First-principles data

[r²SCAN] Ni3Cu3Al2 (#160), Pt substitutional on Cu (next to 4 Al, 1 Cu and 3 Ni), substitution level 1/12: substitution energy E_sub = -0.9 eV
[r²SCAN] Ni5Ge(0 1 0) (#65), thickness t = 10.4 Å: net spin moment = 0.3 μB per atom
[r2SCAN+SOC] SrMg2Zn2In2 (#166), neutral vacancy on the Zn sublattice, 49-atom simulation cell: density of states within about 0.4 eV of the Fermi energy = 0.296 states/eV per atom
[GGA-PBEsol] BaPtZn4 (Pmma), neutral Zn vacancy (site 2 of 3), 24-atom cell: density of states within about 0.4 eV of the Fermi energy = 0.464 states/eV per atom
[HISS] AgCo2NiF8, slab model of the (010) surface, ≈10-Å-thick layer with the outermost F substituted by H, indices in the ordered crystal's lattice basis: calculated E_g = 0.0 eV
[HSE06] OsTlO3(11-20) (#148), thickness t = 8.2 Å: E_vac − E_VBM = 4.7 eV
[MVS] CaYTeSe(11-20) (#160), thickness t = 6.3 Å: calculated E_g = 0.0 eV
[EV93] Ag2Co2TeO6 (#12): largest atomic spin magnetic moment = 2.611 Bohr magnetons, median optical transition energy = 5.666 eV
[r²SCAN] V12Mo2SiGe (#202): mean atomic volume = 14 Å³ per atom
[MACE-MPA-0 (machine-learned potential)] CdZnS2 (I-42d): mean atomic volume = 23 Å³ per atom
[HSE06] Pb4CdTe5, (100) film, about 8 Å thick ({322} on the underlying cubic axes): conduction band minimum below the vacuum level = 4.0 eV
[GGA-PBEsol] LaPdCuSn2 (P4/nmm): density of states within about 0.2 eV of the Fermi energy = 0.428 states/eV per atom
[r2SCAN+D3(BJ)] Ca2CdO3(0 0 1) (#71), thickness t = 10.0 Å: E_vac − E_VBM = 3.5 eV
[HSE06] Sc4Ta3NbO16 (C2): median optical transition energy = 9.203 eV
[WC] BaCaPb(1 0 1) (#129), thickness t = 13.3 Å (remark: doubtful: it includes the strain energy of another functional's geometry): surface formation energy = 0.8 J/m^2
[SevenNet-l3i5 (machine-learned potential)] Pt8CoAuZn6 (#65): mean atomic volume = 15 Å³ per atom
[HSE06] LuAgTe2 (#113): cell length a = 7.087 Å, c lattice constant = 4.602 Å, crystallographic density D_x = 7.731 g/cm^3, nearest-neighbor distance averaged over all atoms = 2.907 Å, minimum interatomic distance = 2.870 Å; vs observed: LuAgTe2 (trigonal, CuScS2 type, P3m1): density = 8.06 g/cm³ (X-ray)
[r2SCAN+rVV10] In4AlN2As3 (#160): density of states within about 0.2 eV of the Fermi energy = 0.115 states/eV per atom
[GGA-PBEsol] ZrRuCo4 (#216): mean atomic volume = 12 Å³ per atom
[GGA-PBEsol] Ag4TiTe4 (#121), Hf substitutional on Ti, substitution level 1/4: substitution energy E_sub = -0.3 eV
[rVV10] TaMo3Se6Te2 (#156): density of states within about 0.4 eV of the Fermi energy = 0.282 states/eV per atom, spin polarization around the Fermi energy = -1.10 %, largest atomic spin magnetic moment = 0.151 Bohr magnetons
[r²SCAN] RbKSn2Bi2 (#156), neutral K self-interstitial, 24-atom simulation cell: largest displacement of a host atom = 0.363 Å
[LDA+U] Ba2TiPbO6 (#225), N substitutional on O, substitution level 1/18: M_tot per cell = 1 Bohr magnetons, largest atomic spin magnetic moment = 0.692 Bohr magnetons
[MGGAC] CrPt5 (#123): net spin moment = 0.5 μB per atom
[r²SCAN] Rb2BaCd2SeS3 (#8) (remark: doubtful): directionally averaged hole effective mass (harmonic mean) = 1.123 m₀
[GGA-PBEsol] LaCu2InGe(1 0 0) (#129), thickness t = 4.3 Å: E_vac − E_F = 4.0 eV
[MACE-MPA-0 (machine-learned potential)] Zr4V8W4CN7 (#42): mean atomic volume = 12 Å³ per atom
[GGA-PBEsol] wolframite-type magnesium molybdate (#13), Cd substitutional on Mo, substitution level 1/4: calculated HOMO-LUMO gap = 0.123 eV
[GGA-PBEsol] MnPd9Ga2 (P4/mmm), neutral Pd vacancy (site 3 of 4), 48-atom cell, from the pure elements (remark: not the ground state): energy of formation = 1.2 eV
[r2SCAN+D3(BJ)] YFBr2 (#71), free-standing 2D crystal, thickness of 3 layers: E_vac − E_VBM = 7.8 eV
[MACE-MPA-0 (machine-learned potential)] Ga6P5Sb (P3m1), neutral Ga vacancy (site 5 of 6), 48-atom cell, from the pure elements: energy of formation = 2.8 eV
[r²SCAN] anti-B-sesquioxide-type trimagnesium dinitride: mean atomic volume = 12 Å³ per atom